With rev-vdW-DF2//r2SCAN+rVV10, we obtain for a full inhibitor layer of methoxytrimethylsilane (bound by SiMe3(OMe) → SiC4H11O* + ½ H2) on bare Ru(0001) (1.57 nm² cell, 2.5 molecules per nm²) (remark: r2SCAN+rVV10 missed its lab check on layers' densities and losses; a molecule has in effect broken) a mean reaction energy per molecule of -0.95 eV and a reaction energy of putting back the most weakly held molecule of -0.59 eV.
With HSE06-D3(BJ)//r2SCAN+rVV10, we obtain for a full inhibitor layer of butanethiol (bound by BuSH + NH2* → C4H9S* + NH3) on (101)-oriented α-cristobalite SiO₂ capped with 4.9 NH₂ per nm² of surface (lateral cell area 1.63 nm², 4.9 molecules per square nanometre) (remark: r2SCAN+rVV10 missed its lab check on layers' densities and losses; the slab has a lower form; this layer may not form) a mean reaction energy per molecule of -0.32 eV and a reaction energy of putting back the most weakly held molecule of -0.37 eV.
With r2SCAN+rVV10, we obtain for a full inhibitor layer of HCOOH (bound by HCOOH + OH* → CHO2* + H2O) on non-crystalline HfO₂ with 6.7 surface OH groups per square nanometer (lateral cell area 1.19 nm², 6.7 molecules per square nanometre) (remark: this method missed its lab check on layers' densities and losses; one patch of a glass that a learned potential made) a mean reaction energy per molecule of -0.36 eV and a reaction energy of putting back the most weakly held molecule of 0.20 eV.
Calculations on a full inhibitor layer of iodoethane (bound by EtI → C2H5* + I*) on pristine Cu(111) (lateral cell area 1.48 nm², 2.7 molecules per square nanometre) with RPBE//r2SCAN+rVV10 (remark: r2SCAN+rVV10 missed its lab check on layers' densities and losses) yield a mean reaction energy per molecule of -0.08 eV and a reaction energy of putting back the most weakly held molecule of 0.01 eV.